First-principles data

Task: estimate the r2SCAN result for an O atom (bonded to 2 In, 1 Ga and 1 Zn at 1.93 to 2.36 Å) in amorphous phase of In-Ga-Zn-O with 1:4:1 cation stoichiometry (defect-free, quenched sample 3) (remark: such values missed their lab check; a learned potential made the glass).
Answer: electric quadrupole coupling constant C_Q of the O-17 nucleus 4.07 MHz and quadrupole asymmetry parameter η 0.40